{"compound": "NaCl-type GaN with Gd substituting 4.17% of the cations", "system": "fully relaxed, single Ga46Gd2N48 SQS", "method": "r²SCAN", "remark": "the same calculation in r2SCAN+rVV10 missed its lab check", "energy relative to the wurtzite phase [meV per formula unit]": 886.9}